First-principles data

Rb2LiPuCl6 (rubidium lithium plutonium chloride) (Fm-3m, no. 225) by r2SCAN+rVV10 → magnetization M 0.00 μB per atom